Calculated properties

Compound, Space group, System, Theory, Remark, ¹⁷⁷Hf A-tensor eigenvalue of smallest magnitude [MHz], Principal component of A(¹⁷⁷Hf) with the second-largest magnitude [MHz], Largest-magnitude principal value of the ¹⁷⁷Hf hyperfine tensor [MHz]
monoclinic HfO2, P21/c, "In on Hf's site next to Y on Hf's site, charge -1, spin 1/2, about C1 symmetry, nucleus: Hf with 7 O at 2.06 to 2.16 Å, 2.1 Å from the atom with the most spin", HSE06, this charge is never the stable one; the isotropic part lacks core polarization, -20.3, -21.3, -22.9